Calculated properties

* rhombohedral Nb4W2RuCu (R-3m, rhombohedral): PBEsol single-crystal elastic constant C33 364.5 GPa, single-crystal elastic constant C44 77.99 GPa, ν (Hill average) 0.339, polycrystalline P-wave velocity 5.377 km/s, transverse elastic wave velocity in the polycrystal 2.653 km/s, Debye temperature Θ_D from the average sound velocity 352.8 K
* 3R-NbS2: LDA average volume per atom 18 A^3/atom
* monoclinic PbSbSe2I (C2/m, monoclinic): PBEsol m_h* (harmonic average over directions) 0.519 m_e
* tetragonal Pb2HfTiO6 (P4/mmm, tetragonal): r²SCAN ΔE_f -2.7 eV/atom